Calculated properties

| Crystal | Space group | Case | Theory | Result |
|---|---|---|---|---|
| YBeAl | P-6m2 | - | DFT-r2SCAN | net magnetic moment 0.00 μB/atom |
| RhIrSb2Se2 | P21 | - | DFT-r2SCAN | density 9.58 g/cm³; energy above competing phases 1 meV/atom; cohesive energy 4.38 eV/atom |
| Ac3S4 | I-43d | spin-orbit: if heavy | Eliashberg theory (on r2SCAN's linear response, with PBEsol's spin-orbit correction) | coherence length without defects in r2SCAN, with any correction for spin-orbit coupling 3 nm; spread of the superconducting gap over the Fermi surface in r2SCAN, with any correction for spin-orbit coupling 9 %; product of λ and the phonons' mean square energy in r2SCAN, with any correction for spin-orbit coupling 379 meV² |
| KBa11Ru3OsH24O3F | Pm | - | r2SCAN with the gap of HSE06, with independent particles | film's extinction coefficient k at 193 nm 1.24; film's refractive index n at 193 nm 2.25 |
| 2H-tungsten telluride | - | temperature: 600, bands: hse06, carriers: electrons, doping: 19 | AMSET without the carriers' screening of phonons (r2SCAN's bands fitted to HSE06's, with spin-orbit coupling) | mobility of electrons at 600 K by AMSET 256 cm²/(V s); mobility of electrons at 600 K by AMSET along the second-best axis 294 cm²/(V s); share of polar phonons in the pure crystal's scattering of electrons at 600 K 76 %; rate at which polar phonons scatter electrons in the pure crystal at 600 K 10.2 per ps; mobility with 10¹⁹ electrons per cm³ at 600 K by AMSET 133 cm²/(V s); conductivity with 10¹⁹ electrons per cm³ at 600 K by AMSET 212 S/cm |
| PdIn | P6/mmm | - | r2SCAN+rVV10 | bulk modulus 117 GPa |
| NiTe2O5 | P-1 | - | r2SCAN+U | largest atomic moment 1.72 μB; magnetisation 0.00 T; lead of parallel spins over the best other order -4 meV per magnetic atom |
| RhBe8Ga | R-3m | - | DFT-r2SCAN | formation energy -0.14 eV/atom |